When an In atom (with a share of the trapped electrons; neighbours O at 2.16, 2.16, 2.21 and 2.28 Å; nearest metal In at 3.07 Å; 2.03 Å from the defect) at an O vacancy (charge 0; the missing O was bonded to 3 In and 1 Ga; nearest metals In at 1.8 Å, In at 2.0 Å, In at 2.2 Å, Ga at 2.4 Å and Ga at 3.3 Å) in amorphous InGaZnO$_4$ is calculated with LAK on r2SCAN geometries (remark: such values missed their lab check, which had only other elements; a learned potential made the glass; the sign means little, as η is near 1), the ¹¹⁵In quadrupolar coupling constant C_Q is 219 MHz and the electric-field-gradient (EFG) asymmetry η is 0.95.
When the reaction C4H12NOSi* + H* → C4H13NOSi at a full inhibitor layer of bis(dimethylamino)dimethylsilane (bound by SiMe2(NMe2)2 + H* → SiC4H12N* + C2H7N; 0.7 per nm²) on methylated amorphous SiO$_2$ with 2.8 × 10¹⁴ Si-CH$_3$/cm² and 1.4 × 10¹⁴ OH/cm² (SiOCH model) (supercell area of 1.45 nm²) is calculated with r2SCAN+rVV10 (remark: this method missed its lab check on layers' densities and losses; from a constrained structure, not a true saddle; one patch of a glass that a learned potential made; the products lie above the transition state; the saddle may be that of another motion; the slab may have a lower form), the energy barrier is 5.81 eV.
When a surface Hf atom (bonded to 6 O, and to I of the adsorbate; 1.6 Å below the adsorbate-free surface's top heavy atom) beside intact adsorbed EtI on hydroxylated monoclinic HfO2(-111), with 2.3 terminal OH and 2.3 bridging OH per nm² (coverage 0.76 per nm²) is calculated with r2SCAN+rVV10, the d$_{min}$(Hf–O) is 2.03 Å, the longest Hf–O bond length is 2.25 Å and the Hf–I bond length to the adsorbate is 3.20 Å.
When the reaction SiMe3(NMe2) → C5H14NSi* + H* (by C-H scission; SiMe3(NMe2) = (dimethylamino)trimethylsilane) on bare Ru(0001) slab (supercell area of 1.01 nm²) is calculated with r2SCAN+rVV10, the q$_{Bader}$ of the reacting C atom at the transition state is -0.96 e and the q$_{Bader}$ of the reacting H atom at the transition state is -0.02 e.